| crystal | system | theory | remark | result |
|---|---|---|---|---|
| HCl on bare TiO2 anatase (101) | non-dissociative adsorption, θ = 0.86 nm⁻² | r²SCAN+rVV10 | - | net QTAIM charge of the adsorbate 0.00 e; change in vacuum level on adsorption 0.04 eV |
| Ti(N(CH3)2)Cp adsorbed on Si-terminated C54-TiSi2(111) | - | rev-vdW-DF2 | - | net atoms-in-molecules (AIM) charge of the adsorbate 0.20 e; adsorption-induced work function shift Δφ for a surface area of 1.36 nm² per adsorbate -0.81 eV; highest adsorbate normal-mode frequency (harmonic approximation) 3161 cm-1 |
| HfF4 adsorbed on amorphous SiO2 with 4.1 OH per nm² | coverage 0.69 per nm², intact | r²SCAN+rVV10 | one small patch, and a learned potential made the glass; the surface is metastable, as it has a lower form | net QTAIM charge of the adsorbate -0.10 e; change in vacuum level on adsorption 1.00 eV |
| RuCpEt(CO)2 adsorbed on hydroxylated monoclinic ZrO2(-111), with 4.5 bridging OH per nm² | non-dissociative adsorption, θ = 0.75 nm⁻² | r²SCAN+rVV10 | - | net QTAIM charge of the adsorbate -0.01 e; change in vacuum level on adsorption -0.77 eV |
| InMe3 adsorbed on hydroxylated α-Al2O3(0001), with 15.3 bridging OH per nm² | non-dissociative adsorption, θ = 0.73 nm⁻² | r²SCAN+rVV10 | - | net QTAIM charge of the adsorbate -0.03 e; change in vacuum level on adsorption 0.48 eV |
| CHF3 adsorbed on H-terminated Ge(100)-(2×1) with one H per dimer atom | non-dissociative adsorption, θ = 0.78 nm⁻² | r²SCAN+rVV10 | - | net QTAIM charge of the adsorbate -0.04 e; change in vacuum level on adsorption 0.01 eV |
| CNC(CH2)NC* on Ru(0001) | - | rev-vdW-DF2 | - | net atoms-in-molecules (AIM) charge of the adsorbate -1.32 e; adsorption-induced work function shift Δφ for a surface area of 1.02 nm² per adsorbate -0.06 eV; highest adsorbate normal-mode frequency (harmonic approximation) 3082 cm-1 |
| RuO4 on p(2×1)-O/Mo(110), 0.5 ML O in threefold hollows | non-dissociative adsorption, θ = 0.89 nm⁻² | r²SCAN+rVV10 | partly dissociated, with a bond stretched by over 18%; at best metastable, as a reacted form is lower in r2SCAN+rVV10; a bond of the surface opens | net QTAIM charge of the adsorbate -2.32 e; Δφ upon adsorption 0.13 eV |
| Si-precovered Ir(111) slab (7.4 Si atoms/nm²) with adsorbed Ir(acac)3 | 1.61 nm² cell, acac: acetylacetonate | rev-vdW-DF2 | - | net atoms-in-molecules (AIM) charge of the adsorbate -1.33 e; work function shift upon adsorption -0.84 eV; highest adsorbate normal-mode frequency (harmonic approximation) 3107 cm-1 |
| Si(OMe)4 adsorbed on bare Cu(111) | non-dissociative adsorption, θ = 1.14 nm⁻² | r²SCAN+rVV10 | - | net QTAIM charge of the adsorbate -0.06 e; Δφ upon adsorption -1.00 eV |
| CH* on W(110) | - | rev-vdW-DF2 | - | net atoms-in-molecules (AIM) charge of the adsorbate -1.02 e; adsorption-induced work function shift Δφ for a surface area of 1.14 nm² per adsorbate -0.11 eV; highest adsorbate normal-mode frequency (harmonic approximation) 2971 cm-1 |
| Al(EtCp)(CH3) adsorbed on Al/Ir-terminated IrAl(110) | - | rev-vdW-DF2 | - | net atoms-in-molecules (AIM) charge of the adsorbate 0.31 e; adsorption-induced work function shift Δφ for a surface area of 1.02 nm² per adsorbate -0.98 eV; highest adsorbate normal-mode frequency (harmonic approximation) 3058 cm-1 |
| Al(CH3CH(CH2)CH3) adsorbed on Al-terminated Al3Ta(110) | - | rev-vdW-DF2 | - | net atoms-in-molecules (AIM) charge of the adsorbate 0.23 e; adsorption-induced work function shift Δφ for a surface area of 1.4 nm² per adsorbate -0.11 eV; highest adsorbate normal-mode frequency (harmonic approximation) 3004 cm-1 |
| SiH* on Co(0001) | - | rev-vdW-DF2 | - | net atoms-in-molecules (AIM) charge of the adsorbate 0.34 e; adsorption-induced work function shift Δφ for a surface area of 0.85 nm² per adsorbate -0.21 eV; highest adsorbate normal-mode frequency (harmonic approximation) 2088 cm-1 |
| θ-TaN(0001) with a full layer of NH in the next N sites and adsorbed HCl | non-dissociative adsorption, θ = 1.12 nm⁻² | r²SCAN+rVV10 | an idealized termination; at best metastable, as a reacted form is lower in r2SCAN+rVV10 | net QTAIM charge of the adsorbate -0.06 e; Δφ upon adsorption 0.68 eV |
| cyclic surface species [C(CH2CH3)CH2CH2CHCH] on the Si termination of NiSi2(111) | - | rev-vdW-DF2 | - | net atoms-in-molecules (AIM) charge of the adsorbate -0.55 e; adsorption-induced work function shift Δφ for a surface area of 1.15 nm² per adsorbate -0.44 eV; highest adsorbate normal-mode frequency (harmonic approximation) 3086 cm-1 |